Simulation summary

We ran PET-OMat-S (machine-learned potential) on C40 tantalum digermanide (0001) (11.2 Å thick film) and found that its surface energy γ is 1.48 J/m^2. When MnFe₂Ni₃ (P4/nmm) is calculated with DFT-PBEsol, the heat of formation is 0.00 eV/atom. When TaV₄Mo₅ (P4/mmm) is calculated with DFT-PBEsol (remark: without LO-TO splitting), the highest Γ-point phonon frequency is 315 cm-1. When CrMnCoSi (1 1 0) (F4̄3m) (7.9 Å thick film) is calculated with BEEF-vdW (remark: doubtful), the electronic DOS in a window of about ±0.2 eV centered on the Fermi energy is 0.734 states/eV per atom, the spin polarization P close to the Fermi level is 12.15 % and the largest single-site spin moment (m_max) is 2.993 Bohr magnetons. When a neutral cesium self-interstitial (Csᵢ) in CsMnVCl₆ (P312) (supercell of 27 atoms) is calculated with DFT-HSE06, the electronic DOS in a window of about ±0.4 eV centered on the Fermi energy is 0.149 states/eV per atom, the spin polarization P close to the Fermi level is 100 %, the net μ_spin per cell is 22 Bohr magnetons and the largest single-site spin moment (m_max) is 4.634 Bohr magnetons. When Sn₄BiTe₅ (1 1 0) (I4/m) (7.0 Å thick film) is calculated with PET-MAD-S 1.6 (machine-learned potential), the surface energy γ is 0.27 J/m^2. We ran DFT (LDA) on ScHf2B6 (P-31m) and found that its electronic DOS in a window of about ±0.4 eV centered on the Fermi energy is 0.172 states/eV per atom. When NbW₂Mo (1 1 0) (Fm3̄m) (11.2 Å thick film) is calculated with HSEsol+SOC, the work function Φ is 4.81 eV.